Calculated properties

We ran DFT-HSE06 on the $\mathrm{Sc_{Si}}$-$\mathrm{Mg_{Si}}$ complex in 4H-SiC (4H polytype, charge 0, spin 3/2, on the hexagonal site of Si and the quasi-cubic site of Si, about Cs symmetry, nucleus: C with 3 Si at 1.85 to 1.86 Å and 1 Mg at 2.11 Å, 3.29 Å from the atom with the most spin, mean of 2 alike) (remark: the ground state is unsure) and found that its principal ¹³C hyperfine value (smallest in size) is -0.60 MHz, its principal ¹³C hyperfine value (middle in size) is -1.13 MHz, its principal ¹³C hyperfine value (largest in size) is 38.9 MHz and its core-polarization part of the isotropic ¹³C hyperfine coupling is -16.0 MHz.